Within DD-r2SCAN, Zn on Ga's site next to a vacancy of As in zinc-blende GaAs (space group F-43m) (net spin 0 μB at charge 0 and 1 μB at charge -1, in a metastable form at charge 0) (remark: one charge is never the lowest (negative U)) is found to have a (−1/0) thermodynamic transition level above the valence band edge of 1.04 eV and a (−1/0) thermodynamic transition level below the conduction band edge of 0.31 eV.